DFT results

According to r2SCAN, Sc2In3AlN6 (#6) (uniaxial strain ε = +2% along [100]) has an average volume per atom of 11.7 A^3/atom.
According to PBE, GeSi2C2Sn (Cm) (-0.75% biaxial strain in the (100) plane) has a distance from Si to its farthest first-shell neighbor of 2.009 Å and an out-of-plane strain normal to (100) of 0.345 %.
According to PBE, V2AgB2 (#63) has a highest spin moment of any atom of 0.000 Bohr magnetons.
At the r2SCAN level, WVN2 (#164) shows a density of states N(E) averaged over approximately E_F ± 0.2 eV of 0.475 states/eV per atom and a ⟨v_F⟩ of 5.063 10⁵ m/s.
According to PBEsol, antiperovskite Ca3SnO (Pm-3m) (+0.75% biaxial strain in the (001) plane) has an E_strain of 0.929 meV atom⁻¹ and a ⟨σ_∥⟩ (tension positive) of 0.932 GPa.
According to PBEsol, Nb2CGe (#194) (constrained to the Nb2CIn lattice) has a density of states N(E) averaged over approximately E_F ± 0.2 eV of 0.517 states/eV per atom.
At the PET-MAD-S 1.6 (machine-learned potential) level, Au2Ag3Cu3 (#99) shows a bulk modulus B_0 of 110 GPa.
According to PBEsol, ordered Sr3Sn0.5Ge0.5O (#44) has a unit-cell edge length a of 7.144 Å, a lattice parameter b of 10.10 Å, a unit-cell edge length c of 7.164 Å, a density of 4.814 g/cm³ and a ⟨d_NN⟩ of 2.691 Å.
At the PBE+D3(BJ) level, InGaS2 (P-6m2) (at 2 GPa) shows a lowest q = 0 optical phonon frequency ν_opt (minus sign if imaginary) of 28.49 1/cm.
At the LDA level, ordered Hg0.5Zn0.5Te (#115) (remark: doubtful: the gap is so narrow that the bands may be crossed or inverted) shows a theoretical band-gap energy of 0.14 eV.
At the PBEsol level, Be3ZnO4 (#38) (remark: doubtful: it includes the strain energy of another functional's geometry) shows a ΔE_f of -2.37 eV/atom.
According to rigid-ion Morse (force field), MgCoO2 (#26) (under biaxial strain of -2.25% in the (001) plane) has an E_strain of 5.650 meV atom⁻¹ and a ⟨σ_∥⟩ (tension positive) of -3.535 GPa.
At the r2SCAN+SOC level, Sn4C9Si3 (#156) (under biaxial strain of +0.8% in the (0001) plane) shows a theoretical band-gap energy of 0.00 eV.
At the PBEsol level, CuAl4 (#139) shows an average volume per atom of 14.8 A^3/atom.
According to PBE+D3, potassium phosphide (#194) has a theoretical direct gap E_g,dir of 0.317 eV.
At the LDA level, Al3B5N8 (#25) (remark: doubtful: it includes the strain energy of another functional's geometry) shows a ΔE_f of -1.30 eV/atom.
According to r2SCAN, ordered Tl3Si0.5Ge0.5F7 (#65) (under biaxial strain of +2.4% in the (100) plane) has an average volume per atom of 17.2 A^3/atom.
At the PBEsol level, Hf2ZrNbO8 (#25) (under biaxial strain of +1.6% in the (001) plane) shows a unit-cell edge length a of 3.619 Å, a lattice parameter b of 7.235 Å, a unit-cell edge length c of 5.066 Å, a density of 8.377 g/cm³, a ⟨d_NN⟩ of 2.071 Å and a minimum first-shell coordination distance d_min of Nb of 2.048 Å.
According to LAK, SnTiMoS6 (#8) has a density of states N(E) averaged over approximately E_F ± 0.2 eV of 0.413 states/eV per atom.
According to HSE06@PBE, Li16Nb2N8O (#148) has a theoretical band-gap energy of 4.60 eV.
At the LAK level, Sc2GaN3 (#164) (remark: doubtful: it includes the strain energy of another functional's geometry) shows a ΔE_f of -1.42 eV/atom.
According to rigid-ion Morse (force field), ordered Mg0.5Zn0.5O (#123) has an energy per atom referenced to the R-3m atomic arrangement of 2.314 meV atom⁻¹.
According to optB88-vdW, HfTe2 (P-3m1) has an average volume per atom of 31.6 A^3/atom.
At the r2SCAN level, BaSrNbTiO6 (#47) shows a unit-cell edge length a of 4.022 Å, a lattice parameter b of 5.669 Å, a unit-cell edge length c of 5.681 Å, a density of 5.920 g/cm³ and a ⟨d_NN⟩ of 2.170 Å.
At the PBE level, Sr2MnCoO6 (P4/mmm) shows a magnetic moment of 0.54 μB/atom.
At the mBJ level, SnSi2 (I-4m2) (-1.6% biaxial strain in the (110) plane) shows a theoretical band-gap energy of 0.66 eV.
According to PBE, ordered ZrGe0.5Si0.5O4 (#82) (uniaxial strain ε = +2.4% along [110]) has an E_strain of 4.971 meV atom⁻¹ and a σ (uniaxial, tension positive) of 6.485 GPa.
At the PBE level, chalcopyrite copper gallium sulfide shows a directional harmonic mean hole mass ⟨1/m_h*⟩⁻¹ of 0.332 m_e. In the lab, it shows a hole mass of 0.69 m_e (chalcopyrite).
At the r2SCAN level, Ba2YCu3O8 (P4/mmm) (+1.5% biaxial strain in the (100) plane, other dimensions held) shows a density of states N(E) averaged over approximately E_F ± 0.4 eV of 0.481 states/eV per atom, an E_strain of 4.468 meV atom⁻¹ and a ⟨σ_∥⟩ (tension positive) of 4.167 GPa.
At the LDA level, tin monoxide (#64) (Cmc2₁ starting structure) (remark: doubtful: it includes the strain energy of another functional's geometry) shows a ΔE_f of -1.40 eV/atom. As measured, SnO (P4/nmm) has a formation enthalpy of -285.8 kJ/mol, or -1.481 eV/atom (298 K).
At the HSE06@PBE level, Na2Zn2CSe (P4mm) shows a theoretical direct gap E_g,dir of 1.284 eV.
At the LDA level, ordered In0.5Al0.5P (#115) shows an average volume per atom of 22.3 A^3/atom.